Simulation summary

Cl substituting for Sc at the Σ3 (112)[1-10] symmetric tilt grain boundary in L12 Al3Sc, 1.22 solute atoms per nm²; r2SCAN; minimum Cl-Al distance 2.57 Å; minimum Cl-Sc distance 2.63 Å; net Bader charge of the Cl solute atom -1.01 e; GB expansion along the plane normal, referenced to the clean GB 0.13 Å